Simulation summary

AsGeS3 (C2/m, monoclinic) / rev-vdW-DF2 (remark: doubtful) / extinction coefficient at 589 nm 0.889
AsGaIn2P2 (Immm, orthorhombic), at 20 GPa / r2SCAN (remark: doubtful) / extinction coefficient at 589 nm 0.843
O12ReW3 (I4mm, tetragonal) / SCAN (remark: doubtful) / extinction coefficient at 589 nm 0.113
GaLiPtZr (F-43m, cubic) / r2SCAN (remark: doubtful: two programs disagree under PBEsol) / extinction coefficient at 589 nm 0.460
LaO6Sn2Ta (Fm-3m, cubic) / SCAN+rVV10 (remark: doubtful) / extinction coefficient at 589 nm 0.194
Ga3InPSb3 (Amm2, orthorhombic), -3% biaxial strain parallel to (100) / TASK (remark: doubtful) / extinction coefficient at 589 nm 0.407
S3Sb4Se2 (C2/c, monoclinic) / HSEsol (remark: doubtful) / extinction coefficient at 589 nm 0.688
As3GaIn5Sb3 (Pmm2, orthorhombic), +1.5% (100) biaxial strain, out-of-plane dimension fixed / mBEEF (remark: doubtful) / extinction coefficient at 589 nm 1.483
InN2Ti6Tl (P4/mmm, tetragonal) / r2SCAN (remark: doubtful: two programs disagree under PBEsol) / extinction coefficient at 589 nm 2.807
CrMn3Ni2 (Amm2) / PBEsol (remark: doubtful: two programs disagree under PBEsol) / extinction coefficient at 589 nm 5.682 / extinction coefficient at 193 nm 2.225
MgZn3Se2Te2 (Cmm2) / r2SCAN (remark: doubtful) / extinction coefficient at 589 nm 0.192
Mo6NbRu (P4/mmm, tetragonal) / PBEsol (remark: doubtful: two programs disagree under PBEsol) / extinction coefficient at 589 nm 4.673 / extinction coefficient at 193 nm 3.177